At the r2SCAN level, Ba₅Ta₂O₉Cl₂ [P6₃/mmc] shows an electronic permittivity by r2SCAN of 3.24. According to r2SCAN, BaSi(BO₃)₂ [R-3] has an electronic permittivity by r2SCAN of 2.99. According to r2SCAN, (SeCl₃)(SO₃Cl) [R-3] has an electronic permittivity by r2SCAN of 3.28. According to r2SCAN, Mg₂ZnN₂ [C2/c] has an electronic permittivity by r2SCAN of 6.11. At the r2SCAN level, tetragonal LiYO2 [I41/amd] shows an electronic permittivity by r2SCAN of 3.53. At the r2SCAN level, lead scandium antimonate (Pb₂ScSbO₆) [R3] shows an electronic permittivity by r2SCAN of 5.47. At the r2SCAN level, BaZnAsF [P4/nmm] shows an electronic permittivity by r2SCAN of 6.95. At the r2SCAN level, BaPbHgF₆ [P-6] shows an electronic permittivity by r2SCAN of 3.25. At the r2SCAN level, InPaF₆ [R-3m] shows an electronic permittivity by r2SCAN of 2.68. At the r2SCAN level, NaLuO₂ [R-3m] shows an electronic permittivity by r2SCAN of 3.42. According to r2SCAN, CuSnF₃ [R3m] has an electronic permittivity by r2SCAN of 4.33. According to r2SCAN, MgAl6P6Te [P63] has an electronic permittivity by r2SCAN of 7.25.